Simulation summary

Crystal	Symmetry	Case	Method	Site-projected magnetic moment of the outermost Cu atoms [μ_B]
CuC2S2O6F6 (copper(II) trifluoromethanesulfonate)	P-1	(111)-oriented surface, outermost layer CS, subsurface OF	r2SCAN+rVV10	0.71